Simulation summary

the reaction Al(CH3)2Cl* → Al(CH3)Cl* + CH3* on Mo(110) / RPBE//rev-vdW-DF2 (remark: this method puts whole depositions too far uphill; a pose with a barely broken bond is lower) / Δ<sub>r</sub>E for separately adsorbed species -0.26 eV
oxidative addition reaction Ir(Me-amd)(CO)<sub>2</sub>(g) + HCl(g) → IrH(Me-amd)Cl(CO)<sub>2</sub>(g), Me-amd: N,N'-dimethylacetamidinate / PW6B95-D3(BJ)//ωB97X-D3(BJ) (remark: the same calculation in ωB97M-V missed its lab check on activation energies) / ΔH‡(298 K) relative to separated reactants on the singlet surface 50.3 kJ/mol
wurtzite AlN with 33.3% La on the cation sublattice, (0001) film at +1% biaxial strain, one quasi-random Al32La16N48 cell / r2SCAN+rVV10 (remark: this method missed its lab check) / ε<sub>xx</sub>^∞ (x ⊥ c) 6.02 / electronic contribution-only relative permittivity ε<sub>∞</sub>,33, 3 ∥ c 5.97
solid Zn(ptac)2(CH4O)2 (CH4O has SMILES CO), molecular crystal, space group P-1, 1 formula unit per primitive cell / r2SCAN-D4//rev-vdW-DF2 (remark: the same calculation in rev-vdW-DF2 missed its lab check on differences between like compounds) / sublimation energy excluding zero-point and thermal contributions 178.8 kJ/mol / latent heat of sublimation at 298 K, estimated by subtracting 2RT from the static energy 173.8 kJ/mol / van der Waals (D4) contribution to the static-lattice sublimation energy 87.4 kJ/mol
amorphous InGaZnO4 of low density (5.24 g/cm³), O atom (of a hydroxyl; neighbours Zn at 2.04 Å (which has 4 O), Zn at 2.18 Å (5 O), In at 2.24 Å (5 O); H at 0.968 Å; 0.97 Å from the defect) at interstitial H (charge -1; as a hydroxyl; nearest metals Zn at 2.5 Å, In at 2.7 Å, Zn at 2.7 Å, Ga at 3.0 Å and Zn at 3.2 Å) / r2SCAN (remark: not checked against measurements; a learned potential made the glass; metals trap two of the electrons, and in HSE06 such forms are almost never as stable as charge +1; includes a lasting rearrangement of the glass; without the cell's charged background, about 0.2 eV higher per unit of positive charge; with the core hole its sign may differ) / initial-state oxygen 1s core-electron binding energy minus its mean value in the film without defects 0.69 eV / change in the atom's initial-state O 1s binding energy on introducing the defect 0.87 eV
amorphous SiO<sub>2</sub> with 4.1 OH/nm², reaction O-H* + Si(NCO)4 → O-Si(NCO)3* + HNCO, 1.45 nm² cell / ωB97M-V//r2SCAN+rVV10 (remark: not checked against measurements; one patch of a glass that a learned potential made; the slab has a lower form) / reaction energy to the adsorbed products, relative to the separated reactants -1.07 eV / net reaction energy with reactants and products at infinite separation -0.51 eV / gaseous product desorption energy 0.55 eV
H/Si(111) (initially one H atop each surface Si) with 0.9 × 10¹⁴ cm⁻² of the H replaced by Cl, recoil ejection of SiCl from the surface, kick along the outward normal to the group SiCl as a whole, which has 3 Si-Si bonds to the surface and whose Si lies 2.09 Å below the highest atom, 1.15 nm² cell at 0 K / r2SCAN (remark: on a coarse k-mesh that may miss the band edges) / calculated energy gap of the slab prior to the recoil event 1.46 eV
aluminum nitride, C incorporated on the Al sublattice (C<sub>Al</sub>), neutral, 1 unpaired electron, C relaxed off the site, 1e20 defects/cm³ / r2SCAN + T-matrix and Boltzmann transport (remark: this method missed its lab check; leaves out scattering by the defect's spin or reorientation) / mean phonon-defect scattering rate τ⁻¹ at 2 THz from the force-constant perturbation V<sub>K</sub> alone 0.28 ns⁻¹ / mean phonon-defect scattering rate τ⁻¹ at 3 THz from the force-constant perturbation V<sub>K</sub> alone 1.8 ns⁻¹ / mean phonon-defect scattering rate τ⁻¹ at 4 THz from the force-constant perturbation V<sub>K</sub> alone 74 ns⁻¹ / mean phonon-defect scattering rate τ⁻¹ at 6 THz from the force-constant perturbation V<sub>K</sub> alone 49 ns⁻¹ / mean phonon-defect scattering rate τ⁻¹ at 8 THz from the force-constant perturbation V<sub>K</sub> alone 94 ns⁻¹ / mean phonon-defect scattering rate τ⁻¹ at 12 THz from the force-constant perturbation V<sub>K</sub> alone 93 ns⁻¹
freestanding (111)-oriented ZrO<sub>2</sub> thin film 5 cation layers thick, cut from the ferroelectric orthorhombic Pca2_1 phase, polar axis c, with 1 × (3 O replaced by 2 N) on each face per 46 Å² cell / r2SCAN+rVV10 (remark: not checked against measurements; it may have no barrier to the lower form; only metastable; the k-mesh can miss a band edge) / ionization energy at the positive polar face 6.30 eV / ionization energy of the negative polar surface 6.13 eV / electron affinity E<sub>vac</sub> − E<sub>C</sub> on the side with positive bound polarization charge 2.75 eV / electron affinity of the negative polar surface 2.58 eV / calculated bandgap energy (counting any surface states) 3.55 eV
CH<sub>2</sub>CC* + O* → CHCC* + OH* step on the (111) surface of Ni / r2SCAN+rVV10//rev-vdW-DF2 (remark: not checked against measurements) / Δ<sub>r</sub>E for separately adsorbed species 0.27 eV
gaseous InMe(dmae), name: (2-dimethylaminoethoxo)(methyl)indium / ωB97M-V//ωB97X-D3(BJ) / energy of the optimised cation relative to the vertically ionised molecule -1.15 eV / anion relaxation energy (E<sub>relaxed</sub> − E<sub>neutral</sub> geometry) -0.52 eV
adsorbed AlH<sub>3</sub>(N(CH<sub>3</sub>)<sub>3</sub>) on Rh(111) / optB88-vdW//rev-vdW-DF2 (remark: the same calculation in rev-vdW-DF2 missed its lab check) / E<sub>ad</sub> (negative = bound) -3.84 eV / formation energy relative to Al(s), CH<sub>4</sub>(g), NH<sub>3</sub>(g) and H<sub>2</sub>(g) -1.45 eV
gaseous YI2 / PBE0-D3(BJ) / Y-I internuclear separation (center-ligand) 2.793 Å / IAO net atomic charge on the central yttrium atom 0.72 e / q<sub>Bader</sub>(Y), central atom 1.38 e
ruthenium (space group P6<sub>3</sub>/mmc, #194), unsupported nanowire of diameter 0.94 nm with its axis along [10-10], made, 24 atoms per repeat / PBEsol on rescaled r2SCAN geometries (remark: this method missed its lab check on elements' work functions) / electron work function 4.46 eV
Si<sub>28</sub>B<sub>6</sub>P<sub>4</sub>O<sub>75</sub> glass (a borophosphosilicate with Si, B and P in the atomic proportions 14:3:2), reaction Si-O + H2O → Si-OH + H-O of one molecule with one Si-O bond, at one 1.62 Å bond picked for a low transition state, with the attacked Si bonded to 4 O, and the leaving O to 2 Si at an angle of 133° to the bond / r2SCAN+rVV10 (remark: this method missed its lab check on reaction energies; the glass is a bond-switching model) / change in Gibbs free energy on reaction at 1 bar per gaseous species and 25 °C -0.03 eV / change in Gibbs free energy on reaction at 1 bar per gaseous species and 400 °C 0.59 eV / change in Gibbs free energy on reaction at 1 bar per gaseous species and 900 °C 1.37 eV
Sr-doped monoclinic HfO<sub>2</sub> (P21/c) with Sr on 6.25% of cation sites and charge-compensating vacancies on 3.12% of O sites, clamped to the polar phase's (001) plane at +2% biaxial strain, in its own lowest orientation, one quasi-random Hf30Sr2O62 cell / LDA (remark: not checked against measurements) / min(a<sub>pc</sub>, b<sub>pc</sub>, c<sub>pc</sub>) 5.081 Å / middle pseudocubic lattice parameter 5.109 Å / largest pseudocubic lattice parameter 5.311 Å
HfO2 (space group Pca21), interstitial Ti, in the growth that favours it most, with chemical potentials relative to the elements of -0.22 eV for Ti / r2SCAN with HSE06 band edges (remark: a lower state may be missing; an unsure finite-size correction; not checked against measurements) / E<sub>form</sub> at the VBM (q = +4) -9.81 eV
gas-phase dissociative ionization e⁻ + Zn(iPr)2 → Zn(iPr)⁺ + iPr + 2 e⁻ / r2SCAN-D4//ωB97X-D3(BJ) (remark: not checked against measurements) / thermochemical threshold at 0 K 9.08 eV
added Ru atom in a-Ti<sub>37</sub>Al<sub>27</sub>C<sub>36</sub>, relaxed from the largest voids, mean over sites / r2SCAN (remark: a learned potential made the glass) / Ru magmom at the transition state of the easiest hop 0.0 μB / nearest-neighbor distance of Ru at the saddle point of the lowest-barrier hop 2.32 Å
TiSi2 (space group Fddd), O trapped at a vacancy of Ti / RPBE on rescaled r2SCAN geometries (remark: not checked against measurements) / log10 of the vacancy concentration per host atom required to trap 50% of the O at 100 °C -21.4 / log10 of the vacancy concentration per host atom required to trap 50% of the O at 400 °C -12.1 / log10 of the vacancy concentration per host atom required to trap 50% of the O at 800 °C -7.7
aqueous cleavage of the Si-Si bond of Si(SiH3)(NH2)(OH)-SiH3 (a cluster model of silicon with nitrogen) by water, 3 further explicit waters, in pure water, associative path / r2SCAN-D4/SMD//B3LYP-D4 (remark: this method missed its lab check) / free energy of the pre-reaction complex with respect to the isolated reactants at 25 °C 7.3 kJ/mol / free energy of TS1 with respect to the isolated reactants at 25 °C (Si–O formation with 2 H transfers) 56.8 kJ/mol / G<sub>rel</sub> of the intermediate (adduct, 25 °C, separated reactants as reference) -0.6 kJ/mol / G(TS2) − G(separated reactants) for Si–Si cleavage with H transfer at 25 °C 44.9 kJ/mol / Gibbs free energy of the product complex relative to the separated reactants at 25 °C -106.4 kJ/mol
one iodine atom incorporated on the silicon sublattice in the outermost plane of the silicon-terminated (110) face of Mo<sub>3</sub>Si / r2SCAN+rVV10 on rescaled rev-vdW-DF2 geometries (remark: the same calculation in rev-vdW-DF2 missed its lab check on pure metals) / E<sub>sub</sub> (I from HI(g) − ½H<sub>2</sub>(g), Si to Si(s)) -0.17 eV / segregation energy ΔE<sub>seg</sub> referenced to a like site 3.2 Å beneath the surface (negative values favour this site) -5.23 eV
F-covered Al(110) at a coverage of 2.2 F atoms/nm², starting from the clean surface, removal of one surface atom as AlF(g), 0.90 nm² cell / r2SCAN+rVV10 (remark: not checked against measurements; an upper bound) / minimum removal energy over the sites sampled, any ligands coming from the surface 2.38 eV
RP Ca<sub>3</sub>Sn<sub>2</sub>O<sub>7</sub>, stress-free, space group Cmc21, the ideal Ruddlesden-Popper cell's axes a ≤ b, single domain at 0 K and fixed strain / LDA (remark: not checked against measurements) / large-signal permittivity along c over ±1 MV/cm 14.4 / ΔP<sub>c</sub> at 1 MV/cm 1.19 μC/cm² / energy stored per unit volume in a 1 MV/cm field parallel to c 0.60 J/cm³